Calculated properties

Q³ α-cristobalite SiO2(101) surface (4.9 SiOH nm⁻²), band of the bend of OH bonded to Si (one mode per cell) at the reacting site after the step O-SiMe3* + GaMe3 → O-GaMe2* + SiMe4 (earlier: SiMe3(NMe2) binds at O-H and loses NMe2 as HNMe2), lateral cell size 1.6 nm² | PBEsol (remark: such values missed their lab check in r2SCAN+rVV10; the product may have lower forms) | harmonic wavenumber 1027 cm-1